[r2SCAN+rVV10 on rescaled rev-vdW-DF2 geometries] Sn_Ir defect 2.3 Å beneath the Al/Ir-terminated (110) surface of IrAl (remark: the same calculation in rev-vdW-DF2 missed its lab check on pure metals): substitution energy (Sn taken from solid α-Sn, Ir returned to solid Ir) = 3.10 eV, segregation energy (from the like site 4.4 Å deep, negative if this site is favored) = -1.22 eV
[optB88-vdW//rev-vdW-DF2] SiClF3* → SiF3* + Cl* on the Si-terminated Mo3Si(110) surface (remark: not checked against measurements): reaction energy (each species adsorbed separately) = -0.72 eV
[HISS] GaN, defect pair of a Ga vacancy and B at the Ga position, net spin 1 μB at charge +2 and 0 μB at charge +1, in a metastable form at charge +1 (remark: the same atoms are lower as another defect; the spin is unsure; may be a broken-symmetry spin state; such values missed their lab check): vertical emission energy if radiative (electron capture at charge +2) = 2.26 eV, vertical photoionization energy (electron release from charge +1) = 3.75 eV, vertical emission energy if radiative (hole capture at charge +1) = 0.30 eV, vertical photoionization energy (hole release from charge +2) = 1.80 eV
[r²SCAN] a-InGaZnO4 obtained at a quenching rate of 3 K ps⁻¹, O atom (bonded to 2 Ga and 1 Zn; 2.83 Å from the defect) at an O vacancy holding one H (charge -1; as H on metal; the missing O was bonded to 1 Ga and 3 Zn; nearest metals Zn at 2.0 Å, Ga at 2.0 Å, In at 2.1 Å, Zn at 2.8 Å and Ga at 2.9 Å) (remark: such values missed their lab check; a learned potential made the glass; metals trap two of the electrons, and in HSE06 such forms are almost never as stable as charge +1): quadrupole coupling C_Q of ¹⁷O = 4.84 MHz, field-gradient asymmetry η = 0.33